{"formula": "InBi3Te4", "sg": "I4/mmm, no. 139", "xc": "r2SCAN+D4", "average DOS within approximately ±0.2 eV of the Fermi level [states/eV per atom]": 0.494}
{"formula": "GaAl2Sb3", "sg": "Cc", "case": "(010) surface, 13.0 Å film", "xc": "HSE06", "theoretical smallest direct gap [eV]": 1.611}